Simulation summary

According to DD-r²SCAN, Pb on Cd's site in zinc-blende CdTe [F-43m] (net spin 0 μB at charge +2 and 1 μB at charge +1) has a trap level Et − Ev (2+/+) of 0.11 eV and a trap depth Ec − Et (2+/+) of 1.69 eV.
At the LAK on r²SCAN geometries level, a Ga atom (bonded to 4 O; 3.01 Å from the defect) at an O vacancy (charge 0; the missing O was bonded to 2 Ga and 1 Zn; nearest metals Ga at 1.6 Å, Ga at 1.7 Å, Zn at 2.6 Å, Ga at 3.0 Å and Ga at 3.3 Å) in amorphous ternary oxide containing gallium and zinc in a mole ratio of 5 to 1 (remark: such values missed their lab check; a learned potential made the glass) shows a gallium-71 quadrupolar coupling C_Q of 13.1 MHz.
According to ωB97X-D3(BJ), the gas-phase reaction HfCl4 + CH3CH2OH → Hf(CH3CH2O)Cl3 + HCl has a r_Hf–O (new bond in product 1) of 1.87 Å, a Hf-O Mayer BO (bond formed, product 1) of 1.18, a first product's Hirshfeld charge on hafnium of 0.70 e, a length of the new hydrogen–chlorine bond in the second reaction product of 1.28 Å and a H–Cl Mayer bond order in the second product (new bond) of 0.99.
According to RPBE ΔSCF on r²SCAN+rVV10 geometries, a surface Co atom (bonded to 7 Si, and to Nb of the adsorbate; 0.6 Å below the adsorbate-free surface's top heavy atom; one of 3 alike) beside reacted NbCl5 (split into Cl3Nb (on Co and Si) and 2 × Cl (on Si)) on CoSi2(111) (bare, Si-Co-Si termination) (coverage 0.91 per nm²) (remark: its lab check passed, but had no case like this; its calibration, in a metal, may not carry over; other products may be lower) has a Co 2p3/2 binding energy (referenced to the Fermi level, calibrated to one measured line) of 778.45 eV.
At the rev-vdW-DF2 level, an ordered monolayer of the sulfonic acid C18H38O3S (R-SO3H → RSO3* + ½ H2, R = octadecyl) on bare (111)-oriented gold surface (4.58 molecules per nm², 1 per cell) (remark: this kind of calculation missed its lab check; such changes were mostly too negative; without the herringbone reconstruction) shows a change in work function after coating (Δφ) of -1.43 eV.
At the LDA + Kubo-Greenwood on PBEsol geometries level, amorphous Ru54Ta36C10 (melt-quenched, atoms at rest) (remark: the same calculation in r2SCAN missed its lab check on glasses; a learned potential made the glass) shows a ρ_res of 139 μΩ·cm.
According to r²SCAN, vacancy-mediated migration of Ta in hexagonal Pd2Si (palladium silicide) [P-62m] (on Pd's site, paired with a vacancy of Pd) (remark: this method missed its lab check) has an activation energy for diffusion with a frozen-in vacancy concentration of 1.55 eV.
According to DD-RSH-CAM, Pd at the Al position in monoclinic GaAl7N8 (gallium aluminum nitride) [Cm] (an ordered alloy, on the 2a site with 4 N neighbours at a mean 1.90 Å) has a most positive stable charge of 2 e and a lowest stable net charge of -3 e.
According to HSE, a Ga atom (bonded to 4 N at 1.86 to 1.98 Å; 1.9 Å from the defect's centre; 1.7 Å into the GaN from the interface at the N face (000-1) of GaN) at an N dangling bond (backed by three Ga) (charge -1; 1.1 Å into the GaN from the interface at the N face (000-1) of GaN) in a stack of Al2SiO5 on GaN(0001) (remark: one small model of the interface) has a ground-state intrinsic atomic orbital (IAO) charge on the gallium atom of 0.84 e.
According to HSE06 on r²SCAN geometries, an In atom (with a share of the trapped electrons; neighbours O at 2.10, 2.16 and 2.29 Å; nearest metal In at 2.99 Å; 2.49 Å from the defect) at interstitial H (charge -1; as a hydroxyl; nearest metals In at 2.5 Å, In at 2.6 Å, Ga at 2.6 Å, In at 2.6 Å and In at 2.8 Å) in In-Ga-Zn oxide (amorphous, 3:2:1 metal atomic ratio) (remark: such values missed their lab check, which had only other elements; a learned potential made the glass; it may ionize in a larger cell; metals trap two of the electrons, and in HSE06 such forms are almost never as stable as charge +1) has a nuclear quadrupole interaction constant C_Q(¹¹⁵In) of 346 MHz and an EFG tensor asymmetry of 0.50.
According to optB88-vdW//rev-vdW-DF2, the reaction Al(hfac)I* → Al(hfac)* + I* on Al/Cu-terminated θ-CuAl2(101) (hfac: hexafluoroacetylacetonate) (remark: this method puts whole depositions too far uphill) has a ΔrE for separately adsorbed species of 0.26 eV.
According to rev-vdW-DF2, Ir(C2H4)2(C5H7O2) on CO-precovered Ir(211) (7.7 CO per nm²) (1.82 nm² cell, acac: acetylacetonate) (remark: a rough estimate, and no saddle; the path's top lies elsewhere) has an adlayer penetration energy, referenced to the gas-phase molecule of 0.21 eV.
According to r²SCAN+rVV10 on rev-vdW-DF2 geometries, an ordered monolayer of the carboxylic acid C13H23F3O2 (R-COOH → RCOO* + H*, R = 12,12,12-trifluorododecyl, H* on a surface anion) on clean rutile TiO2 (110) surface (3.49 molecules per nm², 2 per cell) (remark: this kind of calculation missed its lab check; sensitive to the slab's thickness; such changes were mostly too negative) has a coating-induced work function change Δφ from the vacuum level shift under flat-band conditions of -0.64 eV.
According to r²SCAN+rVV10, the etch step *Ga + *AsH + HF(g) + H2O(g) → *Ga-F + *AsH-H + H2O(g) (HF splitting its H-F bond over Ga and AsH, with H2O as the proton's relay) on GaAs(100) (2×2) with As-dimer termination, one H on each dimer (1.28 nm² cell) (remark: not checked against measurements) has an intrinsic activation energy (relative to the adsorbed reactant) of 0.99 eV, a ΔETS (relative to the separated reactants) of 0.04 eV and an energy barrier of the back reaction from the adsorbed products of 0.49 eV.
According to r²SCAN+rVV10//rev-vdW-DF2, SiH3SiH2 on the Si-terminated (111) surface of NiSi2 precovered with 8.7 Cl/nm² (1.15 nm² cell) (remark: the same calculation in rev-vdW-DF2 missed its lab check on clean surfaces; the surface itself rearranges; the layer rearranges into a higher form than its reference, and a lower one may exist) has an energy of formation from SiH4(g) and H2(g) of 0.67 eV and a shift in adsorption energy vs. the clean surface (positive if weaker) of 1.47 eV.
At the optB88-vdW//rev-vdW-DF2 level, Al(Me-amd)(C2H5)2 adsorbed on Al-terminated RuAl(100) (Me-amd: N,N'-dimethylacetamidinate) (remark: the same calculation in rev-vdW-DF2 missed its lab check on binding energies) shows a ΔG_ads (harmonic approximation, 200 °C, 10 Pa) of -0.20 eV and a ΔG_ads (harmonic approximation, 300 °C, 10 Pa) of 0.16 eV.
According to HISS + transition-state theory with a kT/h prefactor, a near-interface As dangling bond back-bonded to one Al, one Ga and one In in Al2O3/As-terminated In0.5Ga0.5As(001) (1.1 Å into the In0.5Ga0.5As from interface 1, the upper As-terminated (001) face of In0.5Ga0.5As against Al2O3, total charge 0, reaction: As-H + H2O → As-OH + H2) (remark: one path at one site in one model; an end point may not be fully relaxed; may include a change elsewhere in the stack; more than one step, with one saddle converged; not checked against measurements) has a log₁₀ of the forward reaction rate (s⁻¹) including zero-point energy at 125 °C of -10.2 and a log₁₀ of the forward reaction rate (s⁻¹) including zero-point energy at 400 °C of -0.5.
At the r²SCAN-D4/SMD//B3LYP-D4 with no outer waters level, the complexation of aqueous [NbO(H3SiO4)(OH)2(H2O)2] by H4SiO4 to form [NbO(H3SiO4)2(OH)(H2O)2] with loss of H2O (ligand, in any protonation state: silicate) (remark: not checked against measurements, and ωB97M-V/SMD's mean absolute error on binding constants is 9.3 log units) shows a log10(Keq) at T = 25 °C of 1.7.
At the PBEsol on r²SCAN geometries level, Ga migration by the vacancy mechanism in Os [P63/mmc] (on Os's site, paired with a vacancy of Os) (remark: not checked against measurements) shows a migration barrier within the (001) plane of 3.11 eV, an upper bound on the migration barrier for three-dimensional diffusion of 3.20 eV, a highest transition-state energy among the impurity hops, referenced to the ground-state impurity–vacancy complex of 0.61 eV and a binding energy of the solute–vacancy pair (positive values mean binding) of 0.56 eV.
At the level of a collision-limit estimate on ωB97M(2)//PBE0-D3(BJ), the gas-phase reaction Ga(OAc)3 → Ga(OAc)2 + OAc (remark: not checked against measurements) shows a log10 k∞ (s⁻¹), upper bound, 200 °C of -29.3, a log10 k∞ (s⁻¹), upper bound, 300 °C of -20.6 and a log10 k∞ (s⁻¹), upper bound, 400 °C of -14.5.
At the HSE06 on r²SCAN geometries level, an In atom (bonded to 6 O at 2.08 to 2.59 Å) in In-Ga-Zn oxide (amorphous, 2:1:3 metal atomic ratio) (defect-free, quenched sample 6) (remark: such values missed their lab check, which had only other elements; a learned potential made the glass; the sign means little, as η is near 1) shows a nuclear quadrupole interaction constant C_Q(¹¹⁵In) of 166 MHz.
According to HISS, an N vacancy with added H near the interface of Si3N4 on the polar faces of Al0.25Ga0.75N (1.4 Å into the amorphous Si3N4 from interface 2, the N face, (000-1), of Al0.25Ga0.75N against Si3N4) (remark: one site in one model; shallow levels aren't counted; the passivant doesn't stay bonded at the defect; its depth differs with its charge) has an equilibrium trap charge state with the Fermi level at Ev of Al0.25Ga0.75N of 2 e and a stable defect charge state at EF = EC of Al0.25Ga0.75N of 0.00 e.
According to r²SCAN, a Ti atom (bonded to 2 C at 2.19 to 2.21 Å, 3 Al at 2.64 to 2.93 Å and 1 Hf at 3.23 Å; bonded to the added C; in the electrode's outer plane) at C on O's site (1.5 Å outside the electrode's outer plane) in a stack of metal-insulator-metal stack (monoclinic HfO2(001), Ti3AlC(001) electrodes) (remark: one small model of the interface; atoms move off their sites; the stack's own moments are left out) has a topological (Bader) charge of Ti in the ground state of 1.08 e.
At the r²SCAN level, an O atom (bonded to 4 Zn; 3.26 Å from the defect) at interstitial H (charge -1; as H on metal; nearest metals Zn at 1.6 Å, Zn at 1.7 Å, Zn at 2.5 Å, Zn at 3.0 Å and Ga at 3.0 Å) in amorphous ternary oxide containing gallium and zinc in a mole ratio of 1 to 5 (remark: not checked against measurements; a learned potential made the glass; usually not the lowest form at this charge; includes a lasting rearrangement of the glass; without the cell's charged background, about 0.2 eV higher per unit of positive charge; with the core hole its sign may differ) shows an initial-state oxygen 1s core-electron binding energy minus its mean value in the film without defects of -0.09 eV and a defect-induced initial-state shift in the O 1s binding energy of the same atom of -0.06 eV.